Computed values

We ran r2SCAN meta-GGA on P at the symmetric (101̄3)[12̄10] tilt GB in Ru (hcp) (substituting for Ru, 1.5 solute atoms per nm²) and found that its d_min(P-Ru) is 2.40 angstrom, its Bader charge of the P solute is -0.34 e and its additional expansion perpendicular to the boundary plane vs. the clean boundary is -0.04 angstrom.

We ran detailed balance with unit sticking on optB88-vdW//rev-vdW-DF2 on TaBr3 adsorbed on Al-terminated Al3Ta(110) (remark: the same calculation in rev-vdW-DF2 missed its lab check on binding energies) and found that its log₁₀ of the desorption rate coefficient in s⁻¹ at 200 °C is -25.0, its log₁₀ of the desorption rate coefficient in s⁻¹ at 300 °C is -17.5 and its log₁₀ of the desorption rate coefficient in s⁻¹ at 400 °C is -12.2.

When a Si atom (bonded to 1 F at 1.57 Å and 3 O at 1.60 Å; bonded to the added F; 3.7 Å into the amorphous SiO2 from the interface) at an O dangling bond (backed by one Si) with F in place of the O (charge 0; 3.9 Å into the amorphous SiO2 from the interface) in a stack of SiO₂-covered Si(001) is calculated with HSE06 ΔSCF (remark: atoms' shifts narrowly missed their lab check; one small model of the interface; the frozen core made Si's shifts 12% too large in test molecules), the EB(Si 2p, with defect) − EB(Si 2p, same atom without defect) is 0.66 eV.

We ran ωB97M(2)//PBE0-D3(BJ) on the gas-phase reaction SnMe4 → SnMe3 + Me and found that its bond dissociation energy at 298 K (as an enthalpy) is 298.9 kJ mol⁻¹.

We ran DFT (PBEsol) on K migration by the interstitial mechanism in wurtzite GaN (P63mc) (path: the lowest for long-range travel within one plane, charge +1) (remark: not checked against measurements) and found that its lowest eigenvalue of the saddle-point elastic dipole tensor relative to the orientation-averaged ground state (positive for lattice expansion) is -7.1 eV, its intermediate principal value of the saddle-point elastic dipole tensor relative to the orientation-averaged ground state (positive = expansive) is 2.7 eV and its maximum eigenvalue of the elastic dipole difference P_saddle − ⟨Pgs⟩, with ⟨ ⟩ the average over orientations (positive = expansive) is 4.0 eV.

We ran r²SCAN+rVV10 on rev-vdW-DF2 geometries on an ordered monolayer of the carboxylic acid C19H38O2 (R-COOH → RCOO* + H*, R = octadecyl, H* on a surface anion) on clean (101) facet of anatase-phase TiO₂ (remark: this kind of calculation missed its lab check) and found that its packing density with the lowest energy per molecule among 2.58, 3.45 and 5.17 is 3.45 molecules/nm².

We ran r²SCAN+rVV10//rev-vdW-DF2 on a C₂H₆ surface species on tetragonal MoSi₂(110) with Mo and Si in the outermost layer (remark: the same calculation in rev-vdW-DF2 missed its lab check) and found that its ΔE_ads (negative for stable adsorption) is -0.41 eV and its ΔE_form (ref. CH₄(g) and H₂(g)) is 0.40 eV.

When polar orthorhombic (Pca21) ZrO2 with Sc on 6.25% of the cation sites and Nb on 6.25% of the cation sites (stress-free, one quasi-random Zr28Sc2Nb2O64 cell) is calculated with r²SCAN+rVV10, the mean atomic charge of Sc from Bader analysis is 2.14 e, the mean atomic charge of Zr from Bader analysis is 2.69 e, the mean atomic charge of Nb from Bader analysis is 2.88 e and the mean atomic charge of O from Bader analysis is -1.33 e.

We ran harmonic transition-state theory on r²SCAN+rVV10//rev-vdW-DF2 on the reaction CHCCHCHCC* → CCCHCHCC* + H* on Mo(111) (remark: the same calculation in rev-vdW-DF2 missed its lab check on barriers) and found that its log10 of the rate constant of the forward reaction in s⁻¹ at 200 °C is 8.5, its log10 of the rate constant of the forward reaction in s⁻¹ at 300 °C is 9.4, its log10 of the rate constant of the forward reaction in s⁻¹ at 400 °C is 10.0 and its log10 of the reverse rate constant in s⁻¹ at 300 °C, per site at unit coverages is 5.8.

We ran r2SCAN meta-GGA on an O atom (bonded to 1 In and 2 Zn; 3.11 Å from the defect) at interstitial H (charge -1; as H on metal; nearest metals In at 1.8 Å, In at 2.1 Å, Zn at 2.9 Å, In at 3.4 Å and In at 3.5 Å) in a-InGaZnO₄ (low density, 5.53 g/cc) (remark: not checked against measurements; a learned potential made the glass; usually not the lowest form at this charge; without the cell's charged background, about 0.2 eV higher per unit of positive charge; with the core hole its sign may differ) and found that its initial-state contribution to the O 1s binding energy shift from the average over O atoms in the defect-free film is -0.53 eV and its initial-state contribution to the O 1s binding energy shift, referenced to the same atom with no defect present is -0.14 eV.

We ran r2SCAN meta-GGA on off-center Cl on Ni's site in NiSi (Pnma) (remark: not checked against measurements; a host atom left its site as it relaxed) and found that its ΔEf relative to the most stable Cl site (Ni-rich limit set by E_f = 0 for a native defect) is 3.79 eV, its ΔEf relative to the most stable Cl site (Si-rich limit set by E_f = 0 for a native defect) is 0.00 eV and its defect formation energy relative to the lowest-energy Cl site, with chemical potentials halfway between their extremes is 1.69 eV.

When diffusion of the interstitial O along the coincidence interface of Al3Sc(111) with Ti-terminated TiN(111) (matched at 1:4 surface cells, rotated by 0°, TiN strained by -3.4% and -3.4%) is calculated with RPBE (remark: the same calculation in r2SCAN missed its lab check; an idealized interface), the diffusion barrier along [101̄] is 0.68 eV, the diffusion barrier along [1̄21̄] is 0.68 eV, the lowest activation energy for migration along the boundary minus that in the bulk is 0.16 eV and the migration barrier in the easiest direction minus the bulk's, plus the segregation energy is -0.22 eV.